First-principles data

Cu2GeTe3 [Cm] by MACE-MPA-0 (machine-learned potential) (remark: without LO-TO splitting) -> top zone-centre optical mode 194 cm⁻¹
Fe2CrCSn [P4/mmm] by HSE06 (remark: doubtful) -> G_Hill 32.84 GPa, aggregate Young's modulus Y (VRH) 86.02 GPa, C11 153.4 GPa, C12 58.75 GPa, C13 26.49 GPa, C33 150.4 GPa